First-principles data

We ran r2SCAN on Sr2GeO3 (Pbcn) and found that its mass per unit volume is 4.89 g cm⁻³, its decomposition energy (negative if stable) is 31 meV atom⁻¹ and its cohesion energy is 5.23 eV atom⁻¹.
We ran PBEsol+DMFT at 600 K with J = 0.6 eV and a fixed double counting, paramagnetic on AlFe2Ti5C5 (P4/mmm) (j: 0.6, double counting: fixed, bands: pbesol, kelvin: 600) and found that its energy gap from paramagnetic DMFT is 0.0 eV, its mass renormalisation factor within DMFT is 1.89, its Sommerfeld parameter γ per f.u. in dynamical mean-field theory (DMFT) is 34.2 mJ/(mol K²), its DMFT long-time local moment along one axis in the paramagnetic state, maximum over sites is 0.95 μB and its maximum DMFT instantaneous local moment √⟨m_z²⟩ is 1.88 μB.
We ran HSE06 on KBa5Hf4OsTcO18 (P2/m) and found that its calculated energy band gap is 1.81 eV.
We ran r2SCAN+rVV10 on Zr4Sc2O8Se2S (P3m1) and found that its mass per unit volume is 5.32 g cm⁻³, its decomposition energy (negative if stable) is 67 meV atom⁻¹ and its cohesion energy is 6.97 eV atom⁻¹.
When ZrSeF2 (P-1) is calculated with PET-MAD, harmonic, on a structure that the potential relaxed and DFT didn't, the MLIP-predicted lowest ω_opt(Γ) (< 0 if imaginary) is 20 1/cm, the highest zone-centre mode wavenumber from an ML force field neglecting LO/TO splitting is 627 1/cm, the minimum phonon frequency over cell-doubling q-points with a machine-learned interatomic potential (negative values denote imaginary frequencies) is 8 1/cm, the largest imaginary phonon frequency from a machine-learning potential (given as negative, 0 if none) is 0 1/cm, the phonon ω_max (MLIP) is 645 1/cm and the MLIP-predicted mean phonon wavenumber is 242 1/cm.
We ran r2SCAN on NbGe2 (P6222) and found that its mass per unit volume is 8.15 g cm⁻³, its decomposition energy (negative if stable) is -35 meV atom⁻¹, its cohesion energy is 5.05 eV atom⁻¹ and its electronic DOS g(E_F) is 0.47 per eV per atom. Experimentally, NbGe2 (P6222) has a density of 8.2 g/cm³ (CrSi2 type, x-ray density).
We ran r2SCAN+rVV10 on Cr2PtRb2Se4 (Fmmm) and found that its shear modulus of elasticity is 11 GPa and its tensile modulus is 30 GPa.
When MnSc (P4/mmm) is calculated with r2SCAN (remark: the magnetic order is undecided), the net spin moment is 0.00 μ_B/atom.
We ran r2SCAN+U on NiCuGeO4 (Imma) (remark: with a gain too small to trust) and found that its spin-spiral rotation angle per unit length is 354 ° per nm, its modulation period of the spiral spin structure is 10 angstrom and its angular deviation δθ from collinearity for the nearest twisted spin pair in the magnetic spiral is 72 degrees.
We ran r2SCAN on NbSiO4 (P1) and found that its ΔH_f is -2.87 eV atom⁻¹.
When Mn2Re2C (P-3m1) is calculated with r2SCAN, the net spin moment is 0.00 μ_B/atom.
We ran r2SCAN on Ir3PaB2 (P6/mmm) and found that its maximum on-site magnetic moment is 1.49 μB, its net magnetization is 0.00 T, its spin polarization ratio at the Fermi energy (absolute value) is 0.00 % and its energy change from FM to the most stable non-FM ordering is -32 meV per magnetic atom.
We ran r2SCAN on Pd2CuZn3 (P4/mmm) (no spin) and found that its mass per unit volume is 9.73 g cm⁻³, its cohesion energy is 3.17 eV atom⁻¹ and its electronic DOS g(E_F) is 0.255 per eV per atom.
When VTiO3 (R-3) is calculated with r2SCAN+U, the net spin moment is 0.00 μ_B/atom.
When the (110) surface of MgPo (F-43m) is calculated with r2SCAN+rVV10, the E_surf is 0.39 J/m2.
We ran r2SCAN+rVV10 on Al2Te2S (P4_1) and found that its mass per unit volume is 3.84 g cm⁻³, its decomposition energy (negative if stable) is 17 meV atom⁻¹ and its cohesion energy is 3.87 eV atom⁻¹.